DFT results

crystal; system; theory; calculated Eg (direct) [eV]
germanium telluride; 2D form; HSE06@PBE; 1.028